Crystal  Space group  System  Functional  Remark  Result
Ba2CaB2Se6  C2/m  -  HSE06  -  mean nearest-neighbor distance d_NN(Se) 1.943 Å
(10-10) Sc3NiAl3Si2 surface  P-62m  film thickness 5.7 Å  HISS  -  E_vac − E_F 3.79 eV
CaNiAsN  P4/nmm  -  MACE-MPA-0 (machine-learned potential)  -  isotropic shear modulus μ (Hill approximation) 48.21 GPa; VRH Young's modulus 126.0 GPa; C11 160.2 GPa; C12 47.20 GPa; C13 92.82 GPa; C33 241.8 GPa
MnGa2O4  I-4  V_Mn⁰, 35-atom simulation cell  HISS  doubtful  calculated largest energy gap near the Fermi level 2.677 eV
Zr5Te6  P-3m1  Na_Zr (site 1 of 4), 1-in-15 replacement  HSE06  -  density of electronic states g(E) within roughly 0.4 eV on either side of the Fermi level 0.479 states/eV per atom
(11-20) Zr4InC2S surface  P-6m2  film thickness 8.4 Å  r²SCAN  -  density of electronic states g(E) within roughly 0.2 eV on either side of the Fermi level 0.581 states/eV per atom
Pb2O3  R-3  Sb substituting for Pb (6-fold site), 1 in 16  GGA-PBEsol  -  energy of substitution -1.53 eV
(10-10) ScTiIr surface  P-62m  film thickness 9.4 Å  r2SCAN+SOC  -  E_vac − E_F 3.41 eV
K2VBr6  C2/m  (110) surface, 11.7 Å film  r2SCAN+D3(BJ)-ATM  -  net spin moment 0.11 μ_B/atom
(100) IrAlO4 surface  Cmmm  film thickness 9.3 Å  GGA-PBEsol  -  calculated VBM–CBM gap 0.00 eV
Mn3Ga2Al2  -  slab cut parallel to the (100) plane, approximately 8 Å thick, indexed in the ordered unit cell, with In on the outermost Al sites  HISS  doubtful  E_vac − E_F 4.58 eV
Rb2KOCl  Cmcm  (110) surface, 3.9 Å film  HSE06  -  calculated VBM–CBM gap 1.74 eV
(001) LiLuS2 surface  I41/amd  film thickness 8.1 Å  HISS+SOC  -  ionization potential 5.90 eV
KCuTe  P-6m2  -  GGA-PBEsol  -  lowest optical phonon frequency at Γ (imaginary shown as negative) 90.69 cm^-1
(10-10) Ca2Mg6Y surface  P6/mmm  film thickness 7.9 Å  LDA  -  E_vac − E_F 3.36 eV
(010) ZrTi2Nb6 surface  C2/m  film thickness 9.2 Å  GGA-PBEsol  -  density of electronic states g(E) within roughly 0.2 eV on either side of the Fermi level 1.440 states/eV per atom